DFT results

According to r²SCAN, hcp Sn [P63/mmc] has a lowest zone-centre optic mode frequency (negative when imaginary) of 23.20 1/cm. According to MACE-MPA-0 (machine-learned potential), orthorhombic CdZnSnO4 [Pmma] has a lowest zone-centre optic mode frequency (negative when imaginary) of 50.17 1/cm. At the GGA-PBEsol level, C54 RuAl2 shows a lowest zone-centre optic mode frequency (negative when imaginary) of 131.7 1/cm. At the GGA-PBE level, trigonal Hf2As2S [P-3m1] shows a lowest zone-centre optic mode frequency (negative when imaginary) of 33.60 1/cm. According to DFT-LDA, a sheet of TaSe2 has a lowest zone-centre optic mode frequency (negative when imaginary) of 155.3 1/cm. At the PET-OMat-S (machine-learned potential) level, trigonal ZnGeN2 [P3m1] shows a lowest zone-centre optic mode frequency (negative when imaginary) of 122.0 1/cm. At the PET-OMat-S (machine-learned potential) level, tetragonal Pb2AsVO6 [P4/mmm] shows a lowest zone-centre optic mode frequency (negative when imaginary) of -129.8 1/cm. According to GGA-PBEsol, TaNbO4 [Cmmm] has a lowest zone-centre optic mode frequency (negative when imaginary) of 103.0 1/cm. According to PBE+D3(BJ), hexagonal InAs [P63/mmc] has a lowest zone-centre optic mode frequency (negative when imaginary) of 76.36 1/cm. According to GGA-PBEsol, Ga2InP3 [P3m1] has a lowest zone-centre optic mode frequency (negative when imaginary) of 56.33 1/cm. According to GGA-PBEsol, trigonal ordered Cd0.5Zn0.5S [P3m1] (constrained to the CdZnSe2 lattice) has a lowest zone-centre optic mode frequency (negative when imaginary) of 60.87 1/cm. According to Stillinger-Weber (force field), rhombohedral ordered Cd0.5Zn0.5Se [R3m] (biaxial ε_∥ = +1%, (0001) plane) has a lowest zone-centre optic mode frequency (negative when imaginary) of 72.73 1/cm.